Simulation summary

| Crystal | Space group | Case | Functional | Remark | Result |
|---|---|---|---|---|---|
| [SiO(OH)3]- (solvent: water) | - | four-coordinate tetrahedral, total spin 0 | ωB97M-V/SMD//B3LYP-D4 with no outer waters | - | Si IAO atomic charge 1.86 e; average intrinsic atomic orbital (IAO) charge per OH ligand -0.54 e; partial charge of the oxo oxygen in the intrinsic atomic orbital basis -1.24 e; IAO partial charge of the most positively charged hydrogen atom 0.410 e |
| clean CoSi2(111) surface terminated by a Si-Co-Si trilayer | - | etch step CH3Cl(g) → CH3 (on 1 Si) + Cl (on 1 Si) (CH3Cl breaking its C-Cl bond), surface area of 1.10 nm² per cell | r²SCAN+rVV10 | a structure isn't fully relaxed; its electronic state is in doubt | Cl-C separation at the saddle point (bond broken in the reaction) 2.35 angstrom; lower bound on the imaginary frequency of the first-order saddle point 444 cm^-1 |
| reduced-density amorphous InGaZnO4 (ρ = 5.53 g cm⁻³) | - | O atom (of a hydroxyl; neighbours In at 2.09 Å (which has 5 O), In at 2.14 Å (6 O), In at 2.52 Å (7 O); H at 0.996 Å; 1.0 Å from the defect) at interstitial H (charge +1; as a hydroxyl; nearest metals Zn at 2.5 Å, In at 2.6 Å, In at 2.6 Å, In at 2.7 Å and Ga at 2.9 Å) | r²SCAN ΔSCF | a learned potential made the glass; without the cell's charged background, about 0.2 eV higher per unit of positive charge | ΔBE(O 1s) relative to the O mean in the defect-free film 0.99 eV |
| β-Si3N4(0001) (6.0 NH2 nm⁻², 6.0 NH nm⁻²) covered with 2.7 nm⁻² of adsorbed HCl | - | reaction HCl(g) → HCl(surface, split or whole), surface area of 1.50 nm² per cell | r²SCAN+rVV10 | not checked against measurements | mean differential reaction energy over the range from zero to this coverage -1.21 eV; average ΔE of reaction over the coverage range from 1.3 per nm² to the present coverage -1.27 eV |
| alpha-Al2O3 | #167 | Al vacancy defect, charge +1, spin 1, about C1 symmetry, nucleus: Al with 6 O at 1.84 to 1.96 Å, 1.91 Å from the atom with the most spin | hybrid DFT (HSE06) | the state is in doubt; the isotropic part lacks core polarization | smallest-magnitude principal value of the ²⁷Al hyperfine tensor -8.23 MHz; ²⁷Al principal hyperfine constant A_ii (middle in magnitude) -10.3 MHz; largest-magnitude principal value of the ²⁷Al hyperfine tensor -10.4 MHz |
| reaction H2* + F* → HF* + H* on Si-terminated hexagonal MoSi2(10-11) | - | - | optB88-vdW//rev-vdW-DF2 | not checked against measurements | reaction energy E_rxn, non-interacting separate adsorbates 0.70 eV |
| wz-GaN with a cation-site La concentration of 33.3% | - | (0001) thin film under +2% biaxial strain, one quasirandom Ga32La16N48 supercell | DFT (r2SCAN) | not checked against measurements | ε_⊥^S (static, E ⊥ c) 17.93; static dielectric constant along c at fixed strain 23.51 |
| gas-phase ion-pair formation e⁻ + InMe(NHMe) → In(NHMe)⁺ + CH3⁻ + e⁻ | - | - | ωB97M-V//ωB97X-D3(BJ) | not checked against measurements | thermodynamic threshold (T = 0 K) 8.05 eV |
| F⁻-mediated splitting of Si(OH)3-OSi(OH)3 (SiO2 model cluster) at its Si–O bond under aqueous conditions | - | 1 further explicit water, etchant at 1 mol/L, associative path | ωB97M-V/SMD//B3LYP-D4 | this method missed its lab check; the change with temperature is unreliable; with so few waters the separated reactants lie too high, so the etchant seems too reactive | Gibbs free energy barrier at 80 °C (largest rise from the reactants or any preceding minimum) 47.0 kJ/mol; log10(k_Eyring/s⁻¹) per bond at 80 °C with 1 mol/L etchant 5.9 |
| Ti5Si3 | #193 | vacancy-mediated Ru diffusion, substituting for Ti, as a complex with a vacant Ti site | RPBE on r²SCAN geometries | not checked against measurements | solute–vacancy binding energy (positive = attractive) 0.10 eV |
| the intermediate in the aqueous cleavage of the Zr-O bond of ZrF3-OZr(OH)3 (a cluster model of ZrO2) by HCl | - | 3 further explicit waters, etchant at 1 mol/L, its parts already together, a path on which the metal first binds the new group; at this point: with the bond whole and a new group other than water on the metal | B3LYP-D4/C-PCM | - | interatomic distance r(Zr-O) for the bond to the departing group 2.128 angstrom; length of the new Zr-Cl bond 2.502 angstrom; bond angle between the newly attached and departing groups 166 deg |
| the aqueous cleavage of the Si-N bond of Si(NH2)2(OH)-NHSiH3 (a cluster model of silicon nitride) by HF2⁻ | - | 3 further explicit waters, etchant at 1 mol/L, associative path | DLPNO-CCSD(T)/CBS//B3LYP-D4 plus ωB97M-V/SMD solvation | this method missed its lab check; probably overstates the barrier, as another protonated group would leave first; ωB97M-V's Si-N barriers are far below those from measured etch rates | Gibbs free energy barrier at 25 °C (largest rise from the reactants or any preceding minimum) 87.6 kJ/mol; log10(k_Eyring/s⁻¹) per bond at 25 °C with 1 mol/L etchant -2.6 |